Calculated properties

## B2 Ga1 In1 P2 Sb2 (P3m1), substitutional silicon on the indium site (site 2 of 2), 25% Si
LDA results
remark: doubtful
net magnetic moment of the simulation cell (spin only): 0.117 μB
highest spin magnetic moment among all atomic sites: 0.012 μB

## Ge1 N4 Si2 (P1), neutral vacancy on the nitrogen sublattice (site 9 of 16), 28-atom cell
GGA-PBEsol results
remark: doubtful
net magnetic moment of the simulation cell (spin only): 0.498 μB
highest spin magnetic moment among all atomic sites: 0.044 μB

## diamond cubic Si (Fd-3m), neutral silicon self-interstitial, 54-atom cell
LDA results
remark: doubtful
net magnetic moment of the simulation cell (spin only): 0.001 μB

## indium gallium aluminum nitride InGaAl2N4 (Pm), neutral vacancy on the aluminum sublattice (site 2 of 2), 32-atom cell
GGA-PBEsol results
net magnetic moment of the simulation cell (spin only): 3 μB
highest spin magnetic moment among all atomic sites: 0.436 μB

## aluminum gallium nitride Al2GaN3 (I4/mmm), substitutional carbon on the nitrogen site (next to 2 Al and 4 Ga), 1 in 15
RPBE results
remark: doubtful: the moment doesn't fit the electron count, so bands are partly filled on this k-mesh
net magnetic moment of the simulation cell (spin only): 0.820 μB
highest spin magnetic moment among all atomic sites: 0.146 μB

## ordered Ga0.5Al1.5O3 (R3), substitutional cadmium on the gallium site, 1 in 4
r²SCAN results
net magnetic moment of the simulation cell (spin only): 1 μB
highest spin magnetic moment among all atomic sites: 0.116 μB

## Li2TaNbO6 (R-3), Sn substituting for Ta, 1 in 4
vdW-DF-C09 results
remark: doubtful: the moment doesn't fit the electron count, so bands are partly filled on this k-mesh
net magnetic moment of the simulation cell (spin only): 0.672 μB
highest spin magnetic moment among all atomic sites: 0.050 μB

## 3C-SiC (F-43m), substitutional indium on the silicon site, 1 in 16
LDA results
remark: doubtful
net magnetic moment of the simulation cell (spin only): 0.069 μB
highest spin magnetic moment among all atomic sites: 0.009 μB

## ordered Mg0.6Zn0.4O (R-3m), neutral vacancy on the zinc sublattice, 40-atom cell
LDA results
net magnetic moment of the simulation cell (spin only): 1.913 μB
highest spin magnetic moment among all atomic sites: 0.202 μB

## 2H-AlN, substitutional lead on the aluminum site, under +1% of biaxial strain in the (0001) plane, 6.25% Pb
revTPSS results
net magnetic moment of the simulation cell (spin only): 1 μB
highest spin magnetic moment among all atomic sites: 0.170 μB

## CdZn2S3 (P3m1), Sb substituting for Cd, 1 in 4
WC results
net magnetic moment of the simulation cell (spin only): 0.998 μB
highest spin magnetic moment among all atomic sites: 0.499 μB

## GaAl2As3 (P3m1), neutral As vacancy (next to 3 Al and 1 Ga), 24-atom cell
r²SCAN results
remark: doubtful: the moment doesn't fit the electron count, so bands are partly filled on this k-mesh
net magnetic moment of the simulation cell (spin only): 0.888 μB
highest spin magnetic moment among all atomic sites: 0.058 μB

## calcium fluoride CaF2 (Fm-3m), neutral vacancy on the fluorine sublattice, 24-atom cell
r2SCAN+D3(BJ)-ATM results
net magnetic moment of the simulation cell (spin only): 1 μB
highest spin magnetic moment among all atomic sites: 0.030 μB

## O2 Si1 (Ima2), substitutional nitrogen on the oxygen site (site 3 of 3), 12.5% N
GGA-PBE results
net magnetic moment of the simulation cell (spin only): 1 μB
highest spin magnetic moment among all atomic sites: 0.278 μB

## Cs3RbCl4 (Cmmm), neutral Cl interstitial, 32-atom cell
PBE+rVV10L results
net magnetic moment of the simulation cell (spin only): 1 μB
highest spin magnetic moment among all atomic sites: 0.379 μB

## lithium strontium titanium hydride LiSrTiH6 (F-43m), substitutional zinc on the lithium site, 1 in 4
GGA-PBE results
remark: doubtful: the cell isn't fully relaxed
net magnetic moment of the simulation cell (spin only): 5.001 μB
highest spin magnetic moment among all atomic sites: 0.981 μB

## rock-salt SrSe, substitutional arsenic on the selenium site, 1 in 16
LDA results
net magnetic moment of the simulation cell (spin only): 0.994 μB
highest spin magnetic moment among all atomic sites: 0.402 μB

## ordered Cs0.25K0.75Br (Im-3m), substitutional tellurium on the bromine site, 1 in 16
RPBE results
net magnetic moment of the simulation cell (spin only): 0.994 μB
highest spin magnetic moment among all atomic sites: 0.422 μB

## ordered Mg0.75Zn0.25S (Pm-3m), substitutional silver on the zinc site, 1 in 4
PW91 results
remark: doubtful
net magnetic moment of the simulation cell (spin only): 0.003 μB
highest spin magnetic moment among all atomic sites: 0.001 μB

## beta-GaS (P63/mmc), Cd substituting for Ga, under -2.25% of biaxial strain in the (0001) plane, 1 in 16
r2SCAN+D3(BJ) results
remark: doubtful: the moment doesn't fit the electron count, so bands are partly filled on this k-mesh
net magnetic moment of the simulation cell (spin only): 0.587 μB
highest spin magnetic moment among all atomic sites: 0.065 μB

## GeSi2 (P-1), neutral Si vacancy (site 3 of 4), 24-atom cell
TPSS results
remark: doubtful
net magnetic moment of the simulation cell (spin only): 0.111 μB
highest spin magnetic moment among all atomic sites: 0.019 μB

## SrCu2O2 (Fddd), Cl substituting for O, 1 in 12
PBE+U results
remark: doubtful: the moment doesn't fit the electron count, so bands are partly filled on this k-mesh
net magnetic moment of the simulation cell (spin only): 0.788 μB
highest spin magnetic moment among all atomic sites: 0.144 μB

## Cd2MgS3 (P3m1), As substituting for S (next to 1 Cd and 3 Mg), 1 in 12
mBJ results
net magnetic moment of the simulation cell (spin only): 1 μB
highest spin magnetic moment among all atomic sites: 0.388 μB

## In2Ga2SSe3 (P3m1), Pb substituting for In (site 1 of 2), 12.5% Pb
PBE+D3(BJ) results
remark: doubtful: the moment doesn't fit the electron count, so bands are partly filled on this k-mesh
net magnetic moment of the simulation cell (spin only): 0.710 μB
highest spin magnetic moment among all atomic sites: 0.108 μB